At the GGA-PBEsol level, AlCuIrTi in F-43m shows a density of states within about 0.4 eV of the Fermi energy of 0.652 states/eV per atom.
According to r2SCAN+SOC, ordered IrIn0.5Ga0.5 in P4/mmm has a density of states within about 0.4 eV of the Fermi energy of 0.316 states/eV per atom.
At the HSE06 level, a Hf_Ti center in SnNbTi2 in P4/mmm (substitution level 1/16) shows a density of states within about 0.4 eV of the Fermi energy of 0.670 states/eV per atom.
At the LDA level, RuW in Pmma shows a density of states within about 0.4 eV of the Fermi energy of 1.061 states/eV per atom.
At the AM05 level, Cu4In3Sn in Pmm2 shows a density of states within about 0.4 eV of the Fermi energy of 0.315 states/eV per atom.
According to SG4, a Bi_Ag center in AgPd2Te4 in Fd-3m (substitution level 1/8) has a density of states within about 0.4 eV of the Fermi energy of 0.554 states/eV per atom.
At the GGA-PBEsol level, a Cu_La⁰ center (15-fold site) in Cu2Fe2La3Si4 in Immm (33-site supercell) shows a density of states within about 0.4 eV of the Fermi energy of 0.691 states/eV per atom.
At the HSE06 level, In4AuAgYb2 in Amm2 shows a density of states within about 0.4 eV of the Fermi energy of 0.273 states/eV per atom and an enthalpy of mixing ΔH_mix from the Cmcm end members YbAuIn2 and YbAgIn2 of 3.610 meV atom⁻¹.